Simulation summary

r2SCAN meta-GGA predicts that CoSi2 (fluorite, C1), Σ11 (113)[1-10] symmetric tilt GB, P on Si site (replacing the least crowded silicon atom, one solute atom for every 0.94 nm²) (remark: not checked against measurements) has an energy change on moving the solute from a substitutional site in bulk CoSi2 to the segregation site of 0.15 eV.

r2SCAN meta-GGA gives As substituting for Si at the coincidence interface of Si-terminated CoSi2(111) with N-terminated WC-type TaN(0001) (one solute atom per 0.86 nm², matched at 7:12 surface cells, rotated by 10.9°, TaN strained by -2.2% and -2.2%) (remark: not checked against measurements; an idealized interface, with no sites tried inside the TaN; a lower structure may exist; the clean interface may be only metastable) a min E_seg vs. substitutional solute in bulk CoSi2 (E_seg < 0: segregation favored) of -0.34 eV.